Simulation summary

With DFT-r2SCAN, we obtain for the (331) surface of Fe2TiIn [Fm-3m] a work function of 4.10 eV. With DFT-r2SCAN, we obtain for the (31-1) surface of Pd6Ag3Ge [P21/m] a work function of 4.80 eV.